| Crystal | Symmetry | System | Functional | Remark | Result |
|---|---|---|---|---|---|
| tetragonal In2ScYN4 | P4/mmm, no. 123 | - | r²SCAN | without LO-TO splitting | highest-frequency Γ mode without LO–TO splitting 513 cm^-1 |
| Ta2Ru2IrCo3 | C2/m | - | HSE06 | - | bulk elastic modulus 297 GPa |
| orthorhombic ordered Cd0.4Zn0.6S0.4Se0.6 | Imm2, no. 44 | - | PBEsol | - | reciprocal of the direction-averaged inverse hole effective mass 0.255 m0; shear modulus (VRH average) 22.98 GPa; Hill Young's modulus E_H 61.55 GPa; ν (Hill average) 0.339; isotropic aggregate V_P 4.272 km s⁻¹ |
| cubic CuNbTaHf | F-43m, no. 216 | - | SevenNet-l3i5 (machine-learned potential) | - | bulk elastic modulus 134 GPa |
| rhombohedral SnBaF6 | R-3m, no. 166 | - | SevenNet-l3i5 (machine-learned potential) | - | lowest zone-centre optic mode frequency (negative when imaginary) -25.46 cm^-1 |
| rhombohedral WPbF6 | R-3, no. 148 | - | r²SCAN | - | lowest zone-centre optic mode frequency (negative when imaginary) 70.50 cm^-1 |
| orthorhombic RuMoCr | Imma, no. 74 | - | MACE-MPA-0 (machine-learned potential) | - | shear modulus (VRH average) 96.95 GPa; Hill Young's modulus E_H 263.7 GPa; highest zone-center phonon frequency of the computed cell 242.4 cm^-1; energy of mixing ΔE_mix (reference states: Cr2Ru and Mo2Ru, both in space group Fd-3m) 41.51 meV per atom; ν (Hill average) 0.360; isotropic aggregate V_P 6.670 km s⁻¹ |
| CaCd2Zn2Te5 | R3m | +1.5% uniaxial strain along [0001], other dimensions held | r²SCAN | without LO-TO splitting | highest-frequency Γ mode without LO–TO splitting 226 cm^-1 |
| tetragonal ZnPd3 | I4/mmm, no. 139 | - | PBEsol | - | lowest zone-centre optic mode frequency (negative when imaginary) 134.2 cm^-1 |
| tetragonal AlPtRhTi | I-4m2, no. 119 | keeping the TiCoPtAl lattice | PBEsol | - | lowest zone-centre optic mode frequency (negative when imaginary) 120.9 cm^-1 |
| rhombohedral RbHS | R3m, no. 160 | - | HSE06 | - | theoretical direct gap E_g,dir 4.217 eV |
| In2Y6Ga3Si | I4mm | - | HSE06 | - | V/N 23.8 A^3/atom |
| tetragonal Al4NPAs2 | P-42m, no. 111 | biaxial ε_∥ = +1%, (001) plane | HSE06 | - | lattice strain perpendicular to the (001) planes -0.976 % |
| monoclinic Nb3Zr3C4 | C2, no. 5 | - | PBEsol | - | theoretical energy gap 0.00 eV |
| trigonal VTiZrN3 | P312, no. 149 | - | PET-OMat-S (machine-learned potential) | - | lowest zone-centre optic mode frequency (negative when imaginary) 152.6 cm^-1 |
| tetragonal GaMn2Si | P4/mmm, no. 123 | keeping the Mn2AlSi lattice | PBEsol | - | lowest zone-centre optic mode frequency (negative when imaginary) 189.4 cm^-1 |
| Zr2MoAu | Fm-3m | +3% biaxial strain in the (001) plane | r²SCAN | - | crystal density 10.08 g/cc; average nearest-neighbor distance ⟨d_NN⟩ 2.943 Å; shortest Au–neighbor distance in the first coordination shell 2.943 Å; longest Au bond length in the first coordination shell 2.943 Å; lattice strain perpendicular to the (001) planes -3.214 % |
| orthorhombic Hf4CN3 | Pmmm, no. 47 | - | PET-OMAD-S (machine-learned potential) | - | shear modulus (VRH average) 167.4 GPa; Hill Young's modulus E_H 412.9 GPa; ν (Hill average) 0.233; isotropic aggregate V_P 5.911 km s⁻¹; polycrystalline transverse sound velocity 3.487 km s⁻¹; Debye temperature from elastic constants 508.5 K |
| tetragonal Al2ZnAuLa | I-4m2, no. 119 | - | BLYP | - | formation energy from the elements -0.65 eV atom⁻¹ |
| SrCaCdGa | F-43m | - | HSEsol | - | lowest zone-centre optic mode frequency (negative when imaginary) 62.49 cm^-1 |
| monoclinic RuLa2NaO6 | C2/m, no. 12 | - | HSEsol | not the ground state | total magnetic moment per atom 0.30 μ_B/atom |
| rhombohedral Zn2BeMgS4 | R3m, no. 160 | - | r²SCAN | - | lattice parameter a 3.765 Å; unit-cell edge length c 37.19 Å; crystal density 3.190 g/cc; average nearest-neighbor distance ⟨d_NN⟩ 2.261 Å |
| monoclinic ZrZnK2S4 | P2/m, no. 10 | - | LDA | - | reciprocal of the direction-averaged inverse hole effective mass 0.529 m0; shear modulus (VRH average) 25.25 GPa; Hill Young's modulus E_H 65.85 GPa; ν (Hill average) 0.304; isotropic aggregate V_P 5.038 km s⁻¹ |
| rhombohedral InLuB2O6 | R-3, no. 148 | - | r²SCAN+D3(BJ)-ATM | - | mean high-frequency relative permittivity 3.344; long-wavelength index of refraction (isotropic average) 1.829; Δn (n_e − n_o) -0.092 |